When the (0001) facet of barium orthovanadate (Ba₃V₂O₈) in No. 166 is calculated with the study of adsorption in HSE06 (starting from r2SCAN's structures), the adsorption energy of H2O by HSE06 is -0.69 eV.
We ran DFT (r2SCAN) on Ag₂GeHgS₂Se₂ in No. 1 and found that its formation energy is -0.27 eV per atom.
When AlH₆LiNa₂ in No. 14 is calculated with DFT (r2SCAN), the bulk modulus is 37 GPa.
We ran DFT (r2SCAN) on MgPt₃Sn₅ in No. 44 and found that its bulk modulus is 105 GPa.
We ran r2SCANh on LiZn5Ta5O17(SO4) in Cc and found that its computed band gap is 4.89 eV.
When a neutral Ba vacancy in Ba5Ge2N6 in C2/c is calculated with r2SCAN+rVV10, the change of the net moment by a vacancy is 0.00 μB.
When Ga₃Ir₂O₁₂Y₃ in No. 230 is calculated with DFT (r2SCAN), the volume is 11.9 Å³ per atom.
We ran DFT (r2SCAN) on the (001) surface of Ba6Sr4V6O25 in P1 (remark: may be polar) and found that its surface energy is 0.59 J/m².
We ran r2SCAN+U+rVV10 on Mo₂Ni₆O₁₇Sb₂ in No. 155 and found that its volume is 11.8 Å³ per atom.
We ran DFT (PBEsol) on HHgO₅RhSi in No. 62 and found that its shear modulus is 57 GPa and its Young's modulus is 152 GPa.
We ran r2SCAN+U on FeNi₇O₈ in No. 139 and found that its density is 6.65 g/cm³ and its energy above competing phases is 23 meV/atom.
We ran DFT (r2SCAN) on As₄In₂SiZn in No. 82 and found that its bulk modulus is 66 GPa.
We ran DFT (r2SCAN) on BaSc₂Te₄ in No. 10 and found that its shear modulus is 20 GPa and its Young's modulus is 51 GPa.
We ran DFT (r2SCAN) on the (0001) facet of C₈Ge₂W₂Zr₇ in No. 194 and found that its surface energy is 1.27 J/m².
When the (401̄) facet of eta2-AlCu is calculated with DFT (r2SCAN), the surface energy is 1.48 J/m².
When the (010) facet of Ba₆F₁₇Li₄Mg₂N in No. 65 is calculated with G0W0@r2SCAN, with the vacuum from r2SCAN, the ionisation energy by G0W0 at the most stable face is 4.32 eV and the electron affinity by G0W0 is 0.13 eV.
When an O vacancy defect (Vac(O)) in trirutile-type magnesium tantalate is calculated with r2SCAN, against HSE06's band edges, the defect's deepest level, from the nearer band edge is 0.84 eV.
We ran DFT (r2SCAN) on Al₃W in No. 5 (non-spin-polarized) and found that its formation energy is -0.07 eV per atom.
When YCu6Ga6 in Immm is calculated with DFT (r2SCAN), the formation energy is -0.30 eV per atom.
When Bi₂Mg₈O₁₁ in No. 39 is calculated with r2SCAN+U, the shear modulus is 70 GPa and the Young's modulus is 172 GPa.
When TeSe2 in P-3m1 is calculated with r2SCAN+D4, the volume is 27.7 Å³ per atom.
When Pd₃Tc₄Zn in No. 187 is calculated with DFT (r2SCAN), the magnetic moment is 0.00 μB per atom.
We ran r2SCAN+rVV10 on tellurium hexafluoride (TeF₆) in No. 148 and found that its volume is 13.7 Å³ per atom.
We ran DFT (r2SCAN) on Ca2ZnO3 in Immm and found that its magnetic moment is 0.00 μB per atom.